amorphous LaAlO3, As on Al's site, mean over sites | HSE06 hybrid DFT (remark: this method missed its lab check; a learned potential made the glass; only 3 of 6 sites gave a value) | vertical transition level (0 → +1) relative to the valence band maximum -0.02 eV | vertical charge transition level below the CBM, charge 0 to +1 5.31 eV
non-crystalline Hf0.31Al0.3Si0.21Y0.18O1.76 | r2SCAN+rVV10 (remark: a learned potential made the glass; this method failed its lab check; its conductivities tend to be low) | κ_AF at 100 K 0.380 W m⁻¹ K⁻¹ | κ_AF at 150 K 0.534 W m⁻¹ K⁻¹ | κ_AF at 200 K 0.648 W m⁻¹ K⁻¹ | κ_AF at 250 K 0.731 W m⁻¹ K⁻¹ | κ_AF at 400 K 0.871 W m⁻¹ K⁻¹ | κ_AF at 500 K 0.917 W m⁻¹ K⁻¹
amorphous Zr53Sr47 oxynitride with 17% N | r2SCAN+rVV10 (remark: a learned potential made the glass) | κ_min (Cahill-Pohl, 300 K) 0.79 W m⁻¹ K⁻¹ | high-temperature minimum thermal conductivity (Cahill model) 0.86 W m⁻¹ K⁻¹ | compressional wave velocity 4.83 km/s | transverse sound velocity 2.50 km/s
non-crystalline Se77Si23 | r2SCAN+rVV10 (remark: a learned potential made the glass) | average Born effective charge of Se -0.67 e | average Born effective charge of Si 2.24 e
non-crystalline Si–C (75 at.% Si and 25 at.% C, mass density 2.384 g cm⁻³) | r2SCAN+rVV10 (remark: a learned potential made the glass) | cell pressure -4.4 GPa
amorphous Si85Al15 oxynitride with 50% N | r2SCAN+rVV10 (remark: a learned potential made the glass; this method failed its lab check; its conductivities tend to be low) | κ_AF(300 K) 1.19 W m⁻¹ K⁻¹ | coefficient of thermal diffusivity at 300 K 0.592 mm²/s
non-crystalline La0.4Zr0.31Ti0.29O1.8 | r2SCAN+rVV10 (remark: a learned potential made the glass) | harmonic c_V at 100 K 0.184 J/g·K | harmonic c_V at 150 K 0.276 J/g·K | harmonic c_V at 200 K 0.345 J/g·K | harmonic c_V at 250 K 0.395 J/g·K | harmonic c_V at 300 K 0.431 J/g·K | harmonic c_V at 400 K 0.475 J/g·K
a-Hf11Ni8Si6W75 | r2SCAN meta-GGA (remark: a learned potential made the glass; some cells are partly ordered) | harmonic c_V at 100 K 0.105 J/g·K | harmonic c_V at 150 K 0.127 J/g·K | harmonic c_V at 200 K 0.136 J/g·K | harmonic c_V at 250 K 0.142 J/g·K | harmonic c_V at 300 K 0.145 J/g·K | harmonic c_V at 400 K 0.148 J/g·K
amorphous Si50B30K20 oxide | r2SCAN+rVV10 (remark: a learned potential made the glass) | harmonic c_V at 500 K 0.990 J/g·K | harmonic c_V at 600 K 1.06 J/g·K
non-crystalline Ag5Sb25Se50Te20 | r2SCAN+rVV10 (remark: a learned potential made the glass) | harmonic c_V at 500 K 0.245 J/g·K | harmonic c_V at 600 K 0.245 J/g·K
amorphous B49Si40P11 oxide | r2SCAN+rVV10 (remark: a learned potential made the glass) | optical relative permittivity ε_opt 2.18 | zero-frequency dielectric constant 3.84
a-B11Co89 | r2SCAN meta-GGA (remark: a learned potential made the glass; some cells are partly ordered) | harmonic c_V at 100 K 0.229 J/g·K | harmonic c_V at 150 K 0.317 J/g·K | harmonic c_V at 200 K 0.366 J/g·K | harmonic c_V at 250 K 0.395 J/g·K | harmonic c_V at 300 K 0.414 J/g·K | harmonic c_V at 400 K 0.434 J/g·K